| Formula | Symmetry | System | Functional | Remark | Result |
|---|---|---|---|---|---|
| Zn5S2Te3 | I-4m2 | - | PBEsol | - | E_f -0.52 eV per atom |
| Bi2SSe2 | Pnma | (010) surface, 4.1 Å film | r2SCAN | - | ionization energy 6.00 eV |
| Mg₂OSc₆ | Fm3̄m | - | MACE-MPA-0 (machine-learned potential) | - | E_f -0.67 eV per atom |
| (010)-oriented Al₂InN₃ surface | Imm2 | 14.6 Å film | HSE06 | - | surface formation energy 2.30 J/m2 |
| FeMgPtRh | F4̄3m | Ni_Rh center, 1 in 8 | r2SCAN | - | density of states within about 0.4 eV of the Fermi energy 0.641 states/eV per atom; spin polarization around the Fermi energy -58.14 %; total magnetization of the cell 34.46 Bohr magnetons; maximum local spin moment 3.515 Bohr magnetons |
| Al₃N₈Sc₄Y | R3m | - | HSE06 | doubtful: it includes the strain energy of another functional's geometry | E_f -1.65 eV per atom |
| (100)-oriented InLa₂Ni₂ surface | P4/mbm | 11.3 Å film | PBEsol | - | work function Φ 2.73 eV |
| InGa2Al2P3Sb2 | C2 | - | PBEsol | - | harmonic average of the effective mass of holes over crystal directions 0.163 mₑ; mixing enthalpy with respect to Imm2 In₃Al₂P₃Sb₂ and Imm2 Ga₃Al₂P₃Sb₂ 2.845 meV atom⁻¹ |
| CN₂Ti₃ | Cmcm | - | N12 | - | density of states within about 0.4 eV of the Fermi energy 0.374 states/eV per atom |
| Hf₃Pd₄ | R3̄ | - | r2SCAN | - | length of lattice vector a 12.41 Å; cell parameter along the c axis 5.548 Å |
| MgBe2Te3 | Cc | (010) surface, 6.3 Å film | HISS | - | computed VBM–CBM gap 2.74 eV |
| KEuPdO3 | C2/m | Pb substituting for Eu, 1 in 6 | r2SCAN | - | ΔE_sub 5.63 eV |
| AsSbY₂ | R3̄m | Pb_Y center, 1 in 14 | r2SCAN | - | length of lattice vector a 4.255 Å; cell parameter along the c axis 21.10 Å; average distance from the dopant site to its 6 nearest neighbors 3.120 Å; per-atom volume change ΔV/V0 1.363 % |
| (001)-oriented AsRhS surface | P2₁3 | 5.8 Å film | r2SCAN+D3(BJ) | - | surface formation energy 1.42 J/m2 |
| F₃InMn | Ama2 | - | HISS | not the ground state | net spin moment 1.00 μ_B/atom |
| Ni₆ScSi₆ | P6/mmm | - | PBEsol | - | density of states within about 0.4 eV of the Fermi energy 0.501 states/eV per atom; GH 95.38 GPa; Young's modulus E in the Hill approximation 244.9 GPa; elastic constant C11 281.9 GPa; elastic constant C12 129.4 GPa; elastic constant C13 112.9 GPa |
| Al₃In₂P₄Sb | Cm | - | HSE06 | - | computed VBM–CBM gap 1.77 eV |
| δ-Sb₂Te | - | P_Sb center (site 2 of 3), 1 in 24 | r2SCAN | doubtful: it includes the strain energy of another functional's geometry | ΔE_sub 0.85 eV |
| Bi₂Fe₄O₉ | Pbam | F_O center (site 3 of 4), 1 in 18 | PBEsol | not the ground state; doubtful: the cells may be in different spin or electronic states, so their differences needn't come from the stated change | ΔE_sub 0.62 eV |
| Mg₃Pb₄S₇ | R3̄m | Va_S[0] center (site 4 of 4), 42-atom cell, from the pure elements | PET-MAD-S 1.6 (machine-learned potential) | - | defect formation energy 3.62 eV |
| (100)-oriented AlNi₂Ti₂ surface | P4/mbm | 6.7 Å film | HSE06 | - | work function Φ 3.90 eV |
| Br₂F₄Rb₂Se | I4/mmm | Ba_Rb center, 1 in 8 | HSE06 | - | computed largest energy gap near the Fermi level 1.786 eV; computed energy of the lowest unoccupied state relative to the highest occupied state 0.000 eV; maximum local spin moment 0.135 Bohr magnetons |
| Au₄CeZn₂ | I4/mmm | - | r2SCAN | - | density of states within about 0.4 eV of the Fermi energy 0.522 states/eV per atom; spin polarization around the Fermi energy 30.85 %; maximum local spin moment 0.890 Bohr magnetons |
| LaAl3S6 | R3 | - | PBEsol | - | electron effective mass m* 0.32 mₑ |